DFT results

Formula & Symmetry & Functional & Conduction-band effective mass [mₑ] \\
\hline
AlInBaF6 & P3m1, No. 156 & r2SCAN & 1.10 \\
Li3IrH4 & Cmcm & r2SCAN & 0.15 \\